DFT results

## a (100) superlattice of anatase TiO2 and SiO2, 2 and 2 cation planes in turn, stress-free, space group P2/m, the ideal anatase cell's axes, single domain at 0 K and fixed strain
DFT (PBEsol) results
remark: the same calculation in r2SCAN+rVV10 missed its lab check
mean zero-frequency dielectric permittivity ε(0): 16.6
cross-plane static dielectric constant κ: 12.2
static dielectric tensor component ε_aa: 12.1
ε_b(0): 23.6
total (ionic + electronic) dielectric constant in the c direction: 14.2

## single Mo adatom at an A step (with a square microfacet) of fcc Co(111)
RPBE results
remark: the same calculation in r2SCAN+rVV10 missed its lab check on metal adatoms; functionals disagree on its spin; one such structure, met by chance
ΔE_ads relative to the free atom, after incorporation into or rearrangement of the surface: -4.303 eV

## α-cristobalite SiO2(101) with 4.9 single silanols per nm², reaction O-AlMeCl* + O3 → O-AlCl(CH2-OOOH)* (oxidant's insertion; following O-H* + AlMe2Cl → O-AlMeCl* + CH4; the grafted Al is bonded to one O and one OH of the surface), 1.63 nm² cell
r²SCAN+rVV10 results
zero-point vibrational energy (ZPVE) correction to the adsorption energy of the reactant before it reacts: 0.04 eV
zero-point vibrational contribution to the energy of reaction, with the separated reactants as the zero of energy and the product as the final state: 0.16 eV

## aqueous conversion of [La(SO4)(OH)(H2O)6] (distorted dodecahedral, singlet, ligand bound by 1 sulfuryl O) to [La(SO4)(OH)(H2O)4] (octahedral, singlet, ligand bound by 1 sulfuryl O), balanced by liquid water; ligand, in any protonation state: sulfate
r²SCAN-D4/SMD//B3LYP-D4 with no outer waters results
remark: not checked against measurements
standard ΔG at 25 °C: 6.9 kJ/mol

## 2H-AlN, defect pair of a Sc-for-Al substitution and a N vacancy (Sc_{Al}–V_{N}), charge +2, spin 1/2, about Cs symmetry, nucleus: Al with 3 N at 1.82 to 1.84 Å, 3.25 Å from the atom with the most spin, mean of 2 alike
PBEsol on HSE06 geometries results
remark: the isotropic part lacks core polarization
²⁷Al isotropic hyperfine coupling constant: 57.9 MHz
²⁷Al anisotropic hyperfine constant b (A∥ = a + 2b): 12.4 MHz

## zincblende InP (F-43m), Hfᵢ diffusion, path: the lowest for long-range travel, charge +4
DFT (PBEsol) results
migration barrier: 2.37 eV

## sapphire (Al₂O₃), Ta-for-Al substitution (Ta_{Al}), charge 0, spin 1, about C3 symmetry, nucleus: Al with 6 O at 1.84 to 1.97 Å, 2.85 Å from the atom with the most spin, mean of 3 alike
hybrid DFT (HSE06) results
remark: the isotropic part lacks core polarization
smallest-magnitude principal component of A(²⁷Al): 0.27 MHz
principal ²⁷Al hyperfine coupling of second-largest magnitude: 0.36 MHz
²⁷Al principal hyperfine constant A_ii (largest in magnitude): 2.39 MHz

## electrode reaction [Cu(H₃SiO₄)₂(H₂O)₄] + e⁻ = [Cu(H₃SiO₄)₂]⁻ + 4 H₂O in aqueous solution, ligand, in any protonation state: silicate
ωB97M-V/C-PCM//B3LYP-D4 with no outer waters and a literature proton hydration energy results
remark: the same calculation in ωB97M-V/SMD missed its lab check
E° vs SHE: 0.53 V

## Ge(110) with a single hydrogen atom chemisorbed on each first-layer germanium atom, etch step (*Ge)(*GeH)2Ge• + COF2(g) → (*Ge)(*GeH)2GeF + COF(g) (the dangling bond taking F from COF2), A_cell = 1.36 nm²
RPBE//r²SCAN+rVV10 results
remark: r2SCAN+rVV10 missed its lab check on barriers; semilocal DFT tends to lower or remove radicals' barriers
activation energy from the adsorbed state: 1.24 eV
E_TS (relative to separated reactants): 1.30 eV
transition-state energy relative to the adsorbed products: 0.80 eV
overall activation energy (maximum energy rise from any state to any later state, desorption included): 1.30 eV

## free-standing (-111) slab of monoclinic (P21/c) Hf₀.₅Zr₀.₅O₂ with 6 cation layers, Hf and Zr in alternate planes, bare, doped with 1 Ce for Hf per 44 Å² cell, dopants in the outermost cation layer
LDA on r²SCAN+rVV10 geometries results
remark: not checked against measurements
dopant solution energy per Ce atom, fluorite CeO₂ consumed and monoclinic HfO₂ released: -0.209 eV per Ce
change in vacuum-level discontinuity on dopant incorporation (surface near the dopants minus remote surface): -0.42 eV

## amorphous In-Ga oxide (In:Ga = 1:5), O atom (neighbours Ga at 1.82 Å (which has 4 O), Ga at 1.85 Å (4 O), Ga at 1.91 Å (4 O); 2.44 Å from the defect) at an O vacancy (charge +2; the missing O was bonded to 3 Ga; nearest metals Ga at 2.1 Å, Ga at 2.4 Å, Ga at 3.0 Å, Ga at 3.1 Å and Ga at 3.6 Å)
LAK ΔSCF on r²SCAN geometries results
remark: not checked against measurements; a learned potential made the glass; includes a lasting rearrangement of the glass; without the cell's charged background, about 0.2 eV higher per unit of positive charge
ΔBE(O 1s) relative to the O mean in the defect-free film: 0.83 eV

## parallel-plate capacitor of wurtzite-type AlN(0001) with both Pt(111) plates grounded, 8 cation planes thick, fcc Pt strained to fit the film, abrupt single-domain model, with 1 N removed and 1 O added for each outermost cation at its top interface, polarized away from the top interface, planes counted from the interface that the polarization points away from
r²SCAN+rVV10 results
remark: not checked against measurements; an electrode reconstructed
avg. cation Bader charge, cation plane no. 1: 2.45 e
avg. cation Bader charge, cation plane no. 2: 2.40 e
avg. cation Bader charge, cation plane no. 3: 2.40 e
avg. cation Bader charge, cation plane no. 4: 2.40 e
avg. cation Bader charge, cation plane no. 5: 2.40 e
avg. cation Bader charge, cation plane no. 6: 2.40 e

## monoclinic HfO₂, oxygen divacancy (V_{O}–V_{O}), 4-fold Hf-coordinated O site (mean distance 2.20 Å) and 4-fold Hf-coordinated O site (mean distance 2.20 Å), total magnetic moment 1 μB for q = -1 and 0 μB for q = -2
HISS results
remark: the spin is unsure; such barriers missed their lab check, and real ones can be far lower
classical electron capture barrier at charge -1 from the configuration coordinate diagram: 0.01 eV
Marcus-theory energy barrier to electron capture, initial charge -1: 0.01 eV

## Si(100)-p(2×2) (clean, buckled dimers), band of the Hf-Cl stretch of Cl bonded to Hf (the higher in wavenumber of 2 such; one mode per cell) at the reacting site before the step HfCl3* → HfCl2* + Cl* (earlier: HfCl4 dissociates at its bond to Cl), 1.2 nm² per periodic cell
rev-vdW-DF2 results
harmonic frequency: 383 cm^-1

## Cu (Fm-3m), randomly distributed substitutional Ag on Cu sites, defect-to-lattice-site ratio 5.8:100
DFT (PBEsol) results
typical Ag–Ag NN distance: 3.26 Å
typical separation of Ag from its nearest Cu neighbour: 2.56 Å
typical Cu–Cu NN distance: 2.49 Å

## COOH on the (0001) face of ruthenium precovered by N,N′-dimethylacetamidinate at 3.1 per nm², 1.59 nm² cell, Me-amd: N,N'-dimethylacetamidinate
RPBE//rev-vdW-DF2 results
remark: the same calculation in rev-vdW-DF2 missed its lab check on clean surfaces; the clean surface's cell may differ in width
change in adsorption energy relative to the clean surface (positive = weaker binding): 0.84 eV

## O vacancy near the amorphous La₂O₃/amorphous SiO₂ interface, 3.3 Å from interface 1 in a-SiO₂, coordinated by 2 Si
TASK results
remark: one site in one model; a metastable level in HSE06; the same calculation in HSE06 missed its lab check
defect level (+2/+1) above E_V of a-La₂O₃: 0.45 eV
defect level (0/-1) above E_V of a-La₂O₃: 3.60 eV

## bare a-InGaZnO₄, reaction SiH(NMe2)3 → SiH(NMe2)2* + NMe2* (dissociative adsorption), A_cell = 1.16 nm²
r²SCAN+rVV10 results
remark: this method missed its lab check on barriers; a higher saddle may lie on the way; one patch of a glass that a learned potential made
activation energy from the adsorbed state: 1.25 eV
energy of the transition state with respect to the infinitely separated reactants: -1.61 eV
energy barrier in the reverse direction: 0.14 eV

## initially bare anatase TiO₂(001) carrying 5.5 substitutional S per nm² on O sites, 1.28 nm² slab cell
r²SCAN+rVV10 results
remark: the starting surface has a lower form
vacuum level offset between the modified and unmodified surfaces (modified minus unmodified), referenced to the bulk-like region of the slab: 1.36 eV

## regular Si-O bond adjacent to the Si₄O₅N₂/Si(001) interface, 1.4 Å into the amorphous Si4O5N2 from interface 1, total charge 0, reaction: among the atoms of Si-O + H2O, a step that breaks O-H and forms Si-O and O-H
DFT (r2SCAN) results
remark: one path at one site in one model; not checked against measurements
energy of the reaction-path starting point relative to the neutral site and H₂O at infinite separation: -0.36 eV
ΔE_FS vs. neutral site + H₂O(g): 0.55 eV

## a-In–Ga–Zn–O with cation ratio In:Ga:Zn = 1:2:1, O atom (bonded to 3 Ga at 1.88 to 1.95 Å), sample 7, generated by quenching, no defect introduced
DFT (r2SCAN) results
remark: such values missed their lab check; a learned potential made the glass
NQCC C_Q for ¹⁷O: 6.38 MHz
quadrupolar asymmetry: 0.06

## polar orthorhombic (Pca21) HfO2 with Sc on 12.5% of the cation sites and Mo on 6.25% of the cation sites, stress-free, one quasi-random Hf26Sc4Mo2O64 cell
DFT-LDA results
remark: not checked against measurements
VRH bulk modulus: 212 GPa
isotropic aggregate shear modulus, (G_V + G_R)/2: 110 GPa

## bixbyite In₂O₃ (Ia-3), defect pair of a Hf-for-In substitution and a Zn-for-In substitution (Hf_{In}–Zn_{In}), charge +1, spin 1/2, on the In site with 6 O at a mean 2.19 Å and the In site with 6 O at a mean 2.19 Å, about C1 symmetry, nucleus: Zn with 6 O at 2.06 to 2.31 Å, part of the defect, 2.08 Å from the atom with the most spin
hybrid DFT (HSE06) results
remark: a lower, rearranged state exists; the isotropic part lacks core polarization
⁶⁷Zn isotropic hyperfine interaction A_iso: -55.1 MHz
Zn-67 anisotropic HFCC A_dip (A∥ = A_iso + 2A_dip): -3.64 MHz

## hexagonal La₂O₃, defect pair of a N-for-O substitution and a H interstitial defect (N_{O}–Hᵢ), charge -1, spin 1/2, on the O site with 6 La at a mean 2.73 Å, about C3v symmetry, nucleus: O with 4 La at 2.30 to 2.42 Å and 1 H at 2.64 Å, 2.64 Å from the atom with the most spin, mean of 3 alike
hybrid DFT (HSE06) results
remark: this charge is never the stable one
oxygen-17 hyperfine interaction tensor eigenvalue closest to zero: 0.92 MHz
¹⁷O A-tensor eigenvalue of intermediate magnitude: 1.01 MHz
¹⁷O A-tensor eigenvalue of largest magnitude: -10.8 MHz
core contribution to the ¹⁷O Fermi contact term: 2.82 MHz

## Ni₂Si (Pnma), freestanding 0.81-nm-diameter nanowire oriented along the [010] direction, Ni₁₂Si₆ per period, 18 atoms in total
RPBE on rescaled r²SCAN geometries results
remark: not checked against measurements; partly reconstructed from the ideal cut
per-atom excess energy E_exc vs. bulk (0 K): 0.622 eV atom⁻¹
excess energy normalized by the nominal surface area at 0 K: 1.83 J/m2

## cyclo[CH(O)CHCHCHCHCH]* → cyclo[CCHCH(O)CHCHCH]* + H* on W(110)
rev-vdW-DF2 results
remark: not checked against measurements
reaction energy with each species adsorbed separately: -0.52 eV

## ferroelectric Pca2_1 HfO₂(001) film sandwiched between Ti-terminated TiN(111) electrodes under short-circuit conditions, 8 cation planes thick, rock-salt TiN strained to fit the film, abrupt single-domain model, polarization counted from cubic fluorite, with 1 O removed for each outermost cation at its top interface, polarized toward the top interface
TASK on r²SCAN+rVV10 geometries results
remark: not checked against measurements; electrons in the film probably pin an interface's barrier
n-type Schottky barrier shift at the top interface with respect to the stoichiometric case: -1.26 eV

## TiB₂ (P6/mmm), C at a vacancy trap on the Ti sublattice, C in 3-fold B coordination, displaced host B, vacancy-formation cost included, C sourced from CH₄ → H₂ release, removed Ti to elemental Ti
DFT (r2SCAN) results
remark: not checked against measurements
heat of solution without zero-point correction: 9.21 eV
ZPE-corrected solution energy: 8.66 eV

## yttrium-substituted tetragonal HfO₂ (P42/nmc) with a cation doping level of 12.5%, a compensating vacancy concentration of 3.12% of O sites and sequential dopant filling of adjacent cation layers parallel to (010) of the ferroelectric phase, supercell of Hf₂₈Y₄O₆₂, σ_ij = 0 for all components
r²SCAN+rVV10 results
remark: this method missed its lab check; the tetragonal cell is distorted, and is tetragonal only on average
relative energy with respect to the ferroelectric Pca2_1 phase: -0.8 meV per formula unit

## monoclinic ZrO₂ (P2₁/c), defect pair of a Hf-for-Zr substitution and a N-for-O substitution (Hf_{Zr}–N_{O}), charge +2, spin 1/2, on the O site with 3 Zr at a mean 2.09 Å, about C1 symmetry, nucleus: O with 1 Hf at 2.06 Å and 2 Zr at 2.08 to 2.13 Å, 2.71 Å from the atom with the most spin
DD-PBE0 on HSE06 geometries results
a_iso(¹⁷O): -8.30 MHz
uniaxial hyperfine constant b of the oxygen-17 nucleus (A∥ = a + 2b): -4.57 MHz
¹⁷O nuclear quadrupole coupling e²Qq/h: -0.94 MHz
integrated spin magnetization in the atom's Voronoi volume: 0.026 electrons

## Si₀.₅Ge₀.₅(100) with OH bonded to each dimer's Si and H bonded to its Ge, alternating from side to side along the dimer row, band of the bend of GeH bonded to three Si (2 modes per cell) at the reacting site before the step O-H* + HfCl4 → O-HfCl3* + HCl, 1.2 nm² per periodic cell
DFT (PBEsol) results
remark: one random arrangement of the alloy
intensity-weighted mean harmonic frequency: 540 cm^-1

## Pt(CH₃)₂F₄···Al(CH₃)₂F product complex formed by gas-phase ligand exchange between Pt(CH₃)F₅ and Al(CH₃)₃, spin triplet
ωB97M-V//ωB97X-D3(BJ) results
remark: not checked against measurements; a species has a lower, rearranged form; strong spin-orbit coupling is left out; a species is a high-lying triplet, not what would really form
enthalpy at 298 K with respect to the infinitely separated reactants: -642.1 kJ/mol